Simulation summary

Task: estimate the WC result for Sn3PdCa2 [Cm].
Answer: density of states within about 0.2 eV of the Fermi level 0.443 states/eV per atom